Ga$_2$In$_2$Se$_3$Te (Cm), neutral vacant Te site (VTe), 48-atom cell
functional: r2SCAN+D3(BJ)
average displacement of first-nearest-neighbor atoms away from the defect site: -0.341 Å
maximum change in position of a host atom: 0.761 Å

MnNaCs$_2$H$_6$ (P-3m1)
functional: r²SCAN
lattice parameter a: 6.273 Å
unit cell dimension c: 5.558 Å

PbHgMgSiP$_4$ (I-4)
functional: r2SCAN0
theoretical band gap: 2.26 eV

CuCoMgO$_3$ (Pmn2$_1$)
functional: LDA
density of states N(E) averaged over approximately E$_F$ ± 0.4 eV: 0.857 states/eV per atom
largest local magnetic moment (spin contribution): 1.981 Bohr magnetons

Pb$_2$Ti$_6$O (P-3m1), Ge atom occupying a Pb lattice site (GePb), 1 in 6
functional: LDA
density of states N(E) averaged over approximately E$_F$ ± 0.4 eV: 1.021 states/eV per atom

Sn$_2$Zn$_2$LaMg$_2$(11-20) (R-3m), 4.7 Å film
functional: MACE-MPA-0 (machine-learned potential)
E$_{surf}$: 0.59 J/m^2

Ti2CrCN2 (Immm)
functional: optB88-vdW
net spin moment: 0.38 μB per atom

CoLa$_3$(100) (Pnma), 6.9 Å film
functional: HSE06
density of states N(E) averaged over approximately E$_F$ ± 0.2 eV: 0.730 states/eV per atom

GaSrSi (P-6m2), Ni atom occupying a Ga lattice site (NiGa), 1 in 8
functional: PBEsol
substitution energy E$_{sub}$: -0.37 eV

D019 Co$_3$W, Al atom occupying a Co lattice site (AlCo), 1 in 18
functional: r2SCAN+rVV10
remark: doubtful: it includes the strain energy of another functional's geometry
substitution energy E$_{sub}$: -0.19 eV

Ga2SSe2 (Cm), (010) surface, 5.6 Å film
functional: LDA
electron affinity χ: 4.23 eV

CaScSb (I4/mmm), (100) surface, 6.7 Å film
functional: PBEsol
density of states N(E) averaged over approximately E$_F$ ± 0.2 eV: 1.106 states/eV per atom

Ga$_3$IrTa$_2$ (P6$_3$/mmc)
functional: GAM
density of states N(E) averaged over approximately E$_F$ ± 0.4 eV: 0.504 states/eV per atom

Mo$_3$Ta$_5$ (C2/m), Zr atom occupying a Ta lattice site (ZrTa) (site 3 of 3), 1 in 15
functional: HSE06
density of states N(E) averaged over approximately E$_F$ ± 0.4 eV: 0.669 states/eV per atom

NiGe (P6/mmm), (10-10) surface, 10.0 Å film
functional: LDA
WF: 4.92 eV

Cu4GaFe3S8 (C2)
functional: MACE-MPA-0 (machine-learned potential)
remark: not the ground state
bulk modulus K: 56 GPa